Compound & Space group & Case & Method & Remark & Surface energy per unit area [J/m^2] \\
\hline
orthorhombic RbTiF5(110) surface & Imma & - & r²SCAN & - & 0.17 \\
K3LiCuSiAs3 & P-6 & (10-11) surface & r2SCAN+rVV10 & may be polar & 0.53 \\
HgAl2SiSb4 & I-4 & (121) surface & r²SCAN & - & 0.53 \\
CaIrSi3 & I4mm & (101) surface & r²SCAN & - & 1.21 \\
La6Mg23Bi & Fm-3m & (111) surface & r²SCAN & - & 0.90 \\
BiSiSe3 & R-3 & (0001) surface & r2SCAN+rVV10 & - & 0.13 \\
BiZr2O2 & I4/mmm & (105) surface & r²SCAN & - & 0.94 \\
cubic trinickel silicide (211) & Pm-3m, cubic & no spin & r²SCAN & - & 2.45 \\
orthorhombic PbSn$_3$O$_8$ (310) & Immm, orthorhombic & - & r2SCAN+rVV10 & may be polar & 1.61 \\
orthorhombic Bi$_2$BeO$_4$ (101) & Fddd, orthorhombic & - & r²SCAN & perhaps lowered by a distortion & 0.17 \\
Cd2GaAsS2 & Cmc21 & (110) surface & r2SCAN+rVV10 & - & 0.60 \\
AgO & C2/c & (31-1) surface & GGA-PBEsol & - & 0.74 \\
Te3Se3 & R-3 & (3-2-12) surface & r2SCAN+rVV10 & - & 0.26 \\
Sr2Fe2O5 & Pbam & (110) surface & r²SCAN & - & 0.96 \\
Zr3SeS5 & Pmn21 & (010) surface & r2SCAN+rVV10 & - & 0.34 \\
CuNbO3 & R-3c & (10-11) surface & r²SCAN & - & 0.78 \\
tetragonal scandium niobate (110) & I4$_1$/a, tetragonal & - & r²SCAN & - & 0.97 \\
PbSn2PoTe2 & P3m1 & (11-20) surface & r2SCAN+rVV10 & - & 0.44 \\
tetragonal Na$_4$AgAu (101) & I422, tetragonal & - & r²SCAN & - & 0.38 \\
monoclinic Rb$_2$HfO$_3$ (010) & P2$_1$/m, monoclinic & - & r²SCAN & - & 0.33 \\
cubic diiridium phosphide (110) & Fm-3m, cubic & - & GGA-PBEsol & - & 2.23 \\
rhombohedral LiGe$_2$SbTe$_4$ (11-20) & R3m, rhombohedral & - & r2SCAN+rVV10 & - & 0.47 \\
rhombohedral KRhSe$_2$ (10-14) & R-3m, rhombohedral & - & r2SCAN+rVV10 & - & 0.60 \\
tetragonal β-bismuth(III) oxide (100) & - & - & r2SCAN+rVV10 & - & 0.60 \\
kyawthuite (bismuth antimonate) & - & (111) surface plane & r²SCAN & - & 0.93 \\
CaIn3N4 & P-43m & (331) surface & r2SCAN+rVV10 & - & 1.20 \\
rhombohedral dysprosium orthogallate (01-15) & R3m, rhombohedral & - & r²SCAN & - & 0.97 \\
triclinic K$_4$ZnSeS$_2$ (010) & P-1, triclinic & - & r²SCAN & perhaps lowered by a distortion & 0.21 \\
MnCoZn2 & I4/mmm & (112) surface & r²SCAN & - & 1.59 \\
monoclinic chromium tantalate (010) & P2/c, monoclinic & - & r²SCAN & - & 1.55 \\
orthorhombic In$_2$GeO$_2$N$_2$ (001) & Imma, orthorhombic & - & r2SCAN+rVV10 & may be polar & 1.77 \\
rhombohedral V$_3$C$_2$H (0001) & R-3m, rhombohedral & - & GGA-PBEsol & - & 2.16 \\